formula & functional & remark & standard deviation across sites next to voids of the minimum single-hop activation energy for H$_2$ → M–H + OH (q = 0) [eV] & std. dev. among sites neighboring voids of the lowest single-hop E$_a$ for H$_2$ migration (charge 0) [eV] \\
\hline
interstitial H$_2$ molecule in a-InGaZnO of composition In:Ga:Zn = 4:2:3 & r2SCAN & a learned potential made the glass; not checked against measurements & 0.12 & 0.70 \\
molecule of H$_2$ occupying an interstice in an amorphous oxide of In and Zn in the atomic ratio 5:1 & HSE06 (relaxed in HSE06) & a learned potential made the glass; not checked against measurements & 0.23 & 0.47 \\